Calculated properties

Li₇TaO₆ (lithium tantalum oxide) (R3) (+1% biaxial strain in the (10-10) plane) was studied in PET-MAD-S 1.6+D3(BJ) (machine-learned potential), where its cell volume per atom equals 9 Å3/atom.

MgVO₃ (magnesium vanadium oxide) (Cmcm) was studied in rSCAN, where its magnetic moment equals 0.2 μB per atom.

intermetallic Hf₃Ga₂ (P4/mbm) (+3% biaxial strain in the (001) plane, other dimensions held) was studied in HISS, where its calculated band gap Eg equals 0.0 eV.

Cd₄HgS₄Te (Cm) (-1.6% biaxial strain in the (001) plane) was studied in Stillinger-Weber (force field), where its total energy per atom referenced to zero strain equals 4.637 meV per atom and its average in-plane normal stress (+ tensile, − compressive) equals -1.788 GPa.

Ga₄TaNb₃O₁₆ (gallium tantalum niobium oxide) (C2) was studied in HSE06, where its calculated band gap Eg equals 4.8 eV.

NbSn₂Te₃SSe₂ (Cm) was studied in optPBE-vdW, where its formation energy from the elements equals -0.4 eV per atom.

Within r2SCAN, Ba₂AgAuTe₂F₂ (P-4m2) is found to have a cell volume per atom of 25 Å3/atom.

intermetallic TiWPtCu (Pm) was studied in EV93, where its density of states N(E) averaged over approximately EF ± 0.2 eV equals 0.635 states/eV per atom.

spinel trinickel tetraselenide (+0.5% biaxial strain in the (001) plane) was studied in OFR2, where its density of states N(E) averaged over approximately EF ± 0.4 eV equals 0.642 states/eV per atom.

Ge7Si6C3 (R3m) (at 12 GPa) was studied in GFN1-xTB (tight binding), where its density of states N(E) averaged over approximately EF ± 0.4 eV equals 0.138 states/eV per atom.

Ba3Mn2O3S4 (P63) was studied in HSE06, where its cell volume per atom equals 22 Å3/atom.

Within GAM, Mg₂HfZrRh₂Ga₂ (P-4m2) is found to have a cell volume per atom of 18 Å3/atom.

Within r2SCAN, CdV₂Se₄ (cadmium vanadium selenide) (C2/m) is found to have a density ρ of 6.256 g/cm^3, an average nearest-neighbor distance of 2.541 Å, an a-axis lattice constant of 14.40 Å, a lattice constant b of 3.477 Å, a lattice parameter c of 6.094 Å and a ∠(a, c) of the conventional cell of 112.7 degrees.

Within PBEsol, GdNiGe (gadolinium nickel germanide) (P6₃/mmc) is found to have a density of states N(E) averaged over approximately EF ± 0.2 eV of 0.934 states/eV per atom, a spin polarisation in the vicinity of the Fermi level of -6.94 % and a largest local spin magnetic moment μ_spin of 6.790 μ_B.

CuAgCrO4 (I-4) was studied in r2SCAN, where its calculated band gap Eg equals 0.4 eV.

Within HSE06+D3, C₁₆H₂₂Br₆F₂N₂Sn (P-1) is found to have a me* of 2.33 m_0.

intermetallic LaCoNiGa₅ (C2/m) was studied in r2SCAN, where its cell volume per atom equals 17 Å3/atom.

Within MS1, Ti6CrNi5 (Cmmm) is found to have a density of states N(E) averaged over approximately EF ± 0.4 eV of 1.126 states/eV per atom.

TiMo3 (R-3m) (-1.5% biaxial strain in the (11-20) plane) was studied in optB88-vdW, where its density of states N(E) averaged over approximately EF ± 0.2 eV equals 0.799 states/eV per atom and its mean Fermi velocity ⟨vF⟩ equals 5.458 10⁵ m/s.

Within optB88-vdW, La6As2SbBi3 (C2/m) (+1% biaxial strain in the (010) plane) is found to have a density of states N(E) averaged over approximately EF ± 0.4 eV of 0.220 states/eV per atom.

magnesium telluride (MgTe) (P4₂/mnm) (-0.5% uniaxial strain along [100]) was studied in PBEsol, where its energy at which optical absorption first reaches 10 per micrometre equals 3.300 eV, its optical reflectivity at a wavelength of 589 nm equals 21.03 %, its optical constant n at 589 nm equals 2.694, its imaginary refractive index (589 nm) equals 0.000, its optical constant n at 193 nm equals 1.412 and its imaginary refractive index (193 nm) equals 2.333.

ZnSiBiSb (I2₁2₁2₁) was studied in vdW-DF3-opt2, where its formation energy from the elements equals 0.2 eV per atom.

Within r2SCAN, intermetallic Ru₅CoPd₃Pt (Pmm2) (on the lattice of Fe5CoPd3Pt) is found to have a calculated band gap Eg of 0.0 eV.

CdMgSeTe (Pmn2₁) was studied in SCAN, where its me* equals 0.15 m_0.